Simulation summary

At the r²SCAN+rVV10 level, the band of the O-H stretch of OH bonded to Si (one mode per cell) at the reacting site after the step O-HfCl3* + iPrOH → O-HfCl2(OiPr)* + HCl (earlier: HfCl4 binds at O-H and loses Cl as HCl) on hydroxylated α-cristobalite SiO$_{2}$(101) (single silanols, 4.9 OH/nm²) (A$_{cell}$ = 1.6 nm²) (remark: such values missed their lab check in r2SCAN+rVV10; the product may have lower forms) shows a harmonic vibrational frequency of 3801 1/cm, an anharmonic wavenumber estimated from a Morse potential of 3612 1/cm and an ω$_{harm}$ (D in place of H) of 2769 1/cm.